Computed values

- the gas-phase dissociative electron attachment e⁻ + AlMe(O2CH) → Al(O2CH)⁻ (rearranged) + CH3: r2SCAN-D4//ωB97X-D3(BJ) (remark: not checked against measurements) reaction threshold energy from thermochemistry at 0 K 1.72 eV
- gas-phase dissociative electron attachment e⁻ + NiCp → Ni + Cp⁻: r2SCAN-D4//ωB97X-D3(BJ) (remark: not checked against measurements; an electronic state is unsure) reaction threshold energy from thermochemistry at 0 K 1.07 eV
- gas-phase dissociative ionization e⁻ + isoprene → CH2CHC(CH2)2 + H⁺ + 2 e⁻, parent molecule: 2-methyl-1,3-butadiene: B2GP-PLYP-D3(BJ)//ωB97X-D3(BJ) (remark: this method's mean absolute error is over its lab check's limit; spin-contaminated) reaction threshold energy from thermochemistry at 0 K 17.38 eV
- dissociative electron attachment to gas-phase PtOF2 yielding F⁻ and PtOF: ωB97M-V//ωB97X-D3(BJ) (remark: not checked against measurements; a ground state's spin is unsure) reaction threshold energy from thermochemistry at 0 K -0.81 eV
- gas-phase DEA pathway from Sn(SiH3)2 to the fragment anion SiH3⁻ and its neutral counterpart Sn(SiH3): PBE0-D3(BJ)//ωB97X-D3(BJ) (remark: not checked against measurements) reaction threshold energy from thermochemistry at 0 K 0.88 eV
- gas-phase dissociative electron attachment e⁻ + SiMe(NH2) → Si(NH2)⁻ + CH3: B2GP-PLYP-D3(BJ)//ωB97X-D3(BJ) (remark: not checked against measurements; a ground state's spin is unsure) reaction threshold energy from thermochemistry at 0 K 3.07 eV
- gas-phase dissociative electron attachment e⁻ + EtNH2 → NH2CH2CH2⁻ + H, parent molecule: ethylamine: PBE0-D3(BJ)//ωB97X-D3(BJ) (remark: not checked against measurements) reaction threshold energy from thermochemistry at 0 K 4.04 eV
- H-atom loss on electron ionization of gaseous AsO2H (products: AsO2⁺ + H + 2 e⁻): r2SCAN-D4//ωB97X-D3(BJ) (remark: not checked against measurements) reaction threshold energy from thermochemistry at 0 K 13.15 eV